DFT results

PdPtFe in Imm2 by EAM (force field) => wavenumber of the lowest-lying optical phonon at the Brillouin zone centre (negative if imaginary) 104.5 1/cm